Within HSE06@PBE, CsInHf2O6 (space group P4/mmm) is found to have a calculated lowest direct bandgap of 1.677 eV. Within HSE06@PBE, AlB₄N₄P (space group Cm) is found to have a calculated lowest direct bandgap of 2.253 eV.